Ti/ML-WSe2 (single adatom) at 3% biaxial tension by HSE06//r2SCAN+rVV10 (remark: the same calculation in r2SCAN+rVV10 missed its lab check on barriers) → ΔE_hop, easy direction 0.419 eV
single gold adatom on copper (111) subjected to 3% in-plane biaxial compression by RPBE (remark: not checked against measurements) → ΔE_hop, easy direction 0.043 eV